Computed values

a mean-field microkinetic model on rev-vdW-DF2 (worse than guessing on published processes) gives thermal atomic layer deposition of Ru on Ru(0001) from Ru3(CO)12 and CH3CH(CH3)OH, with Ru3(CO)12 dosed first (doses: 10 Pa for 2 s then 100 Pa for 10 s, with 5 s purges) (remark: this model missed its lab check; the model has no sink for the precursor's carbon, so any that stays limits growth; unlimited, CVD-like growth from an endless supply of gas, with solid C favoured) a net Ru growth per cycle at 100 °C of 1.7 atoms/nm², a net Ru growth per cycle at 200 °C of 600 atoms/nm², a net Ru growth per cycle at 300 °C of 90000 atoms/nm² and a net Ru growth per cycle at 400 °C of 140000 atoms/nm².